DFT results

isolated slab with 5 metal-atom layers built from bulk ferroelectric Pca21 ZrO₂ in the (111) orientation, c-axis polarization, NH-for-O substitution on both sides of the slab (2 per side, cell area 46 Å²) by r2SCAN+rVV10 (remark: not checked against measurements) → polar displacement of the cations relative to the anions in the film's middle (toward the positive face) 0.077 Å